When FeAu2Cu (space group C2/m) (at 3 GPa) is calculated with DFT (PBEsol), the average DOS within approximately ±0.2 eV of the Fermi level is 0.702 states/eV per atom, the electron spin polarization in an energy window around E_F is -62.53 % and the maximum atom-resolved spin moment is 2.834 μ_B.
When CN3Ti4 (space group Pmmm) is calculated with DFT-LDA, the average DOS within approximately ±0.2 eV of the Fermi level is 0.389 states/eV per atom.
We ran DFT (PBEsol) on FeB-type BMn (biaxially strained by +4.5% in the (001) plane, cell otherwise fixed) and found that its average DOS within approximately ±0.2 eV of the Fermi level is 0.445 states/eV per atom, its electron spin polarization in an energy window around E_F is 21.44 %, its maximum atom-resolved spin moment is 2.002 μ_B and its ⟨σ_∥⟩ (tension positive) is 24.73 GPa.
When N5Nb3Ti2 (space group C2/m) ([100] axis strained uniaxially by +1%) is calculated with optB88-vdW, the average DOS within approximately ±0.2 eV of the Fermi level is 0.427 states/eV per atom.